Calculated properties

CsBrCl2 (space group R-3m); HSE06; formation energy per atom: -1.14 eV atom⁻¹